First-principles data

Calculations on AuSb (space group #225) with r²SCAN yield a calculated energy band gap of 0.00 eV.
Calculations on BaSr2In (space group #99) with r2SCAN+SOC yield a calculated energy band gap of 0.00 eV.
With r2SCAN+D3(BJ), we obtain for In6AlGaSe6S2 (space group #1) a calculated energy band gap of 1.14 eV.
With r²SCAN, we obtain for a RuPtNi2Al4(110) slab (space group #99) (4.2 Å thick) a calculated energy band gap of 0.00 eV.
Calculations on the (010) surface of YNbN2 (space group Pnma) (6.5 Å film) with r²SCAN yield a calculated energy band gap of 0.00 eV.
With MVS, we obtain for CaNbBi2O8 (space group #65) a calculated energy band gap of 0.00 eV.
Calculations on the (010) surface of Mg8Au3Bi2 (space group Cmmm) (14.6 Å film) with HSE12s yield a calculated energy band gap of 0.00 eV.
Calculations on Ni3CuSn3 (space group #8) with LDA yield a calculated energy band gap of 0.00 eV.
With HSE12, we obtain for the (100) surface of TiAgAl2 (space group I-4m2) (9.7 Å film) a calculated energy band gap of 0.00 eV.
With GGA-PBEsol, we obtain for a (100)-oriented film of PtSiS (thickness of about 9 Å, with substitution of the outermost S by Se) (remark: doubtful: the gap is so narrow that the bands may be crossed or inverted) a calculated energy band gap of 0.14 eV.
Calculations on a RuAsSe(001) slab (space group #14) (14.1 Å thick) with HSE yield a calculated energy band gap of 0.00 eV.
Calculations on a Ba2AgO4(001) slab (space group #139) (19.3 Å thick) with LDA yield a calculated energy band gap of 0.00 eV.